Q: What does r2SCAN give for a substitutional arsenic impurity at the selenium site (4-fold site) in monoclinic La2Se3 in P2_1/m (substitution level 1/24)?
A: The total magnetization of the cell is 1 μB and the maximum spin magnetic moment on a single atom is 0.435 μB.

Q: What does PBEsol give for a substitutional tin impurity at the arsenic site (site 2 of 2) in tetragonal ordered InAs0.75Sb0.25 in I-42m (substitution level 1/12) (remark: doubtful)?
A: The total magnetization of the cell is 0.193 μB and the maximum spin magnetic moment on a single atom is 0.034 μB.

Q: What does WC give for the (11-20) surface of trigonal Ru3CuAl2 in P-3m1 (film 4.2 angstroms in thickness)?
A: The electron work function is 4.56 eV.

Task: estimate the SCAN+rVV10 result for a substitutional tantalum impurity at the titanium site in tetragonal ZrTi2Pt9 in P4/mmm (substitution level 1/4) (remark: doubtful: the average over energy may be far from the value at the Fermi level itself, and can even change the other way).
Answer: electronic DOS in a window of about ±0.4 eV centered on the Fermi energy 0.674 states/eV per atom

Task: estimate the r2SCAN result for the (001) surface of PdAu3In2 in C2/m (8.9 Å film) (remark: doubtful).
Answer: electronic DOS in a window of about ±0.2 eV centered on the Fermi energy 0.318 states/eV per atom

Task: estimate the PET-OMat-S (machine-learned potential) result for a neutral vacancy on the germanium sublattice (site 2 of 7) in trigonal Sn3Ge7Si2 in P3m1 (36 atoms per supercell, pure elements as reference).
Answer: energy of formation 2.16 eV

Q: What does r2SCAN+rVV10 give for tetragonal Ge3N4 in I4_1/amd?
A: The calculated widest band gap in the vicinity of the Fermi level is 2.666 eV and the calculated HOMO-LUMO gap is 2.666 eV.

Q: What does r2SCAN give for the (0001) surface of hexagonal Au2Ga2Sb in P6_3/mmc (film 6.4 angstroms in thickness)?
A: The mean nearest-neighbor separation is 2.663 Å, the extent of the slab's atomic coordinates along the surface normal is 4.567 Å and the minimum distance between any two atoms is 2.589 Å.

Task: estimate the PBEsol result for a substitutional iron impurity at the palladium site in trigonal PdTe2 in P-3m1 (substitution level 1/9).
Answer: electronic DOS in a window of about ±0.4 eV centered on the Fermi energy 0.460 states/eV per atom

Task: estimate the HSE06 result for the (010) surface of YSeO3F in P21/m (10.5 Å film).
Answer: surface formation energy 0.44 J/m²

Task: estimate the HSE06+D3(BJ) result for In substituting for Al in Al2Te5 in C2/m (1 in 10).
Answer: calculated widest band gap in the vicinity of the Fermi level 1.163 eV and calculated HOMO-LUMO gap 1.163 eV

Task: estimate the r2SCAN result for a substitutional zirconium impurity at the hafnium site in cubic HfV2O7 in Pa-3 (substitution level 1/4) (remark: doubtful).
Answer: substitution energy E_sub 0.23 eV

Q: What does vdW-DF-cx give for the (11-20) surface of BaAlSnH in P3m1 (4.6 Å film) (remark: doubtful: it includes the strain energy of another functional's geometry)?
A: The surface formation energy is 0.87 J/m².

Task: estimate the PBEsol result for CaMg2InO in P4/mmm (remark: doubtful: the cell and its end members may not have kept one structure).
Answer: alloy formation enthalpy from the Pm-3m parent compounds Ca3InO and Mg3InO 5.682 meV atom⁻¹

Q: What does HSEsol give for the (101) surface of Ruddlesden-Popper Sr3Fe2O6 (film 11.2 angstroms in thickness) (remark: not the ground state)?
A: The net magnetization is 0.91 Bohr magnetons per atom.

Q: What does PET-OMAD-S (machine-learned potential) give for orthorhombic HfNb2WSi2 in Fmm2?
A: The compression modulus is 172 GPa.

Q: What does PET-OMAD-S+D3(BJ) (machine-learned potential) give for monoclinic ZnPSeS2 in C2/m?
A: The lowest ω_opt(Γ) (< 0 if imaginary) is 43.77 cm⁻¹.

Task: estimate the r2SCAN result for a substitutional copper impurity at the silver site in monoclinic Ag2HgGeSe3Te in Cm (substitution level 1/8).
Answer: cell parameter a 8.616 Å, lattice parameter b 8.439 Å, lattice parameter c 7.348 Å, average distance from the impurity site to the 4 nearest atoms 2.462 Å and relative change in volume per atom -1.692 %

Q: What does PBEsol give for V2GaC MAX phase?
A: The V/N is 11.6 Å³ per atom.

Task: estimate the HSE06 result for a neutral vacancy on the germanium sublattice (site 6 of 8) in triclinic ordered Sn0.4375Si0.0625Ge0.5 in P1 (32 atoms per supercell, pure elements as reference) (remark: doubtful: it includes the strain energy of another functional's geometry).
Answer: energy of formation 2.52 eV

Task: estimate the SevenNet-l3i5 (machine-learned potential) result for In substituting for Sn in stannite Cu2HgSnSe4 in I-42m (1 in 5).
Answer: substitution energy E_sub -0.30 eV

Task: estimate the PBEsol result for the (010) surface of orthorhombic MgNiIn in Pnma (film 6.4 angstroms in thickness).
Answer: electron work function 3.98 eV

Task: estimate the DD-r2SCANH result for MgCdZn4S6 in Cm.
Answer: calculated band gap E_g 3.87 eV

Q: What does r2SCAN give for the (110) surface of Hf2CrIn in P4/mmm (9.2 Å film) (remark: doubtful: the cells may be in different spin or electronic states, so their differences needn't come from the stated change)?
A: The electron work function is 4.56 eV.

Task: estimate the PET-OMat-S (machine-learned potential) result for the (10-10) surface of rhombohedral Mg4Au3In in R-3m (film 6.8 angstroms in thickness) (remark: doubtful: the cells may differ in a second way, such as a distortion that only some of them made, so their differences needn't come from the stated change).
Answer: surface formation energy 0.75 J/m²

Task: estimate the PET-MAD-S 1.6+D3(BJ) (machine-learned potential) result for a neutral Te vacancy (site 4 of 9) in Sc2Bi3SbTe9 in P1 (30-atom cell, from the pure elements).
Answer: energy of formation 1.69 eV

Task: estimate the HSE06 result for a neutral interstitial carbon atom in hexagonal MgCu6Al in P-6m2 (24-atom simulation cell).
Answer: electronic DOS in a window of about ±0.4 eV centered on the Fermi energy 0.215 states/eV per atom

Q: What does PBEsol+DMFT give for a substitutional scandium impurity at the calcium site in orthorhombic Ca2MnNi3As4 in C222 (substitution level 1/6)?
A: The largest screened d-shell local moment in the paramagnetic phase is 3.414 μB and the maximum instantaneous local moment of a d shell is 3.580 μB.

Task: estimate the SOGGA result for a neutral Mo vacancy (next to 4 Se and 2 Te) in WMoSe2Te2 in Pmm2 (24-atom cell, from the pure elements) (remark: doubtful: it includes the strain energy of another functional's geometry).
Answer: energy of formation 4.52 eV

Task: estimate the MACE-MPA-0 (machine-learned potential) result for tetragonal Mo2IrNiGe2 in P-4m2.
Answer: formation energy per atom -0.11 eV per atom

Task: estimate the LDA result for vacancy-ordered double perovskite Rb2HfCl6 in Fm-3m (remark: doubtful: it includes the strain energy of another functional's geometry).
Answer: formation energy per atom -2.17 eV per atom

Q: What does HSE06 give for the (11-20) surface of RuTlF6 in R-3m (7.7 Å film)?
A: The calculated band gap E_g is 2.72 eV.